DFT results

- As₂Lu₃Se (space group P-3m1, trigonal): SCAN electronic density of states near the Fermi level (within about 0.2 eV) 0.227 states/eV per atom
- ZnMoO3 (space group R3c): optB86b-vdW+U electronic density of states near the Fermi level (within about 0.2 eV) 0.515 states/eV per atom
- W2Co2NiRh (space group C2), -1.6% biaxial strain in the (001) plane: optB88-vdW electronic density of states near the Fermi level (within about 0.2 eV) 1.012 states/eV per atom
- YCuAlGa intermetallic (space group Cmc2₁, orthorhombic): r2SCAN meta-GGA electronic density of states near the Fermi level (within about 0.2 eV) 0.387 states/eV per atom, modulus of rigidity (Hill average) 55.39 GPa, aggregate Young's modulus Y (VRH) 138.4 GPa, Poisson's ratio (Voigt–Reuss–Hill average) 0.250, speed of sound (longitudinal, polycrystalline) 5.337 km s⁻¹, polycrystalline transverse sound velocity 3.082 km s⁻¹
- Ca2LaPt2PdGa3 (space group Amm2), at 9 GPa: WC electronic density of states near the Fermi level (within about 0.2 eV) 0.530 states/eV per atom
- Zr₂V₃Cu intermetallic (space group R-3m, rhombohedral): r2SCAN meta-GGA electronic density of states near the Fermi level (within about 0.2 eV) 1.123 states/eV per atom
- SmMn₂Ga₂ intermetallic (space group I4/mmm, tetragonal): r2SCAN meta-GGA (remark: not the ground state) electronic density of states near the Fermi level (within about 0.2 eV) 1.495 states/eV per atom, spin polarization near E_F 50.17 %, largest on-site spin moment 5.233 Bohr magnetons
- tin silicide Sn₃Si₂ (space group R-3m, rhombohedral), -2% biaxial strain in the (0001) plane: vdW-DF-C09 electronic density of states near the Fermi level (within about 0.2 eV) 0.088 states/eV per atom, E(ε) − E(0) 8.809 meV/atom, mean in-plane normal stress in the tension-positive convention -2.350 GPa
- Hf₃V intermetallic (space group Cmcm, orthorhombic): r2SCAN meta-GGA electronic density of states near the Fermi level (within about 0.2 eV) 1.166 states/eV per atom
- B2 PbS, at 6 GPa: PBEsol+D3 (remark: doubtful) electronic density of states near the Fermi level (within about 0.2 eV) 0.417 states/eV per atom
- GeLuO₆Te (space group P312, trigonal): WC (remark: doubtful: the average over energy may be far from the value at the Fermi level itself, and can even change the other way) electronic density of states near the Fermi level (within about 0.2 eV) 0.460 states/eV per atom
- scandium hafnium nitride Sc₃HfN₄ (space group Cmmm, orthorhombic), -3% uniaxial strain along [001], other dimensions held: optB88-vdW electronic density of states near the Fermi level (within about 0.2 eV) 0.142 states/eV per atom
- nickel sulfide Ni₃S (space group C2/m, monoclinic), +3.6% shear strain between [010] and [100]: SCAN+rVV10 electronic density of states near the Fermi level (within about 0.2 eV) 0.921 states/eV per atom
- MnFe₂CoNi intermetallic (space group P4mm, tetragonal): DFT (PBEsol) (remark: doubtful) electronic density of states near the Fermi level (within about 0.2 eV) 1.179 states/eV per atom, spin polarization near E_F 0.94 %, largest on-site spin moment 2.447 Bohr magnetons
- TiPtNiHg intermetallic (space group I-4m2, tetragonal): LAK electronic density of states near the Fermi level (within about 0.2 eV) 0.720 states/eV per atom, mean magnitude of the group velocity on the Fermi surface 1.564 10⁵ m/s
- PbSiCSn (space group Pmm2): HSE06 hybrid DFT (remark: doubtful) electronic density of states near the Fermi level (within about 0.2 eV) 0.233 states/eV per atom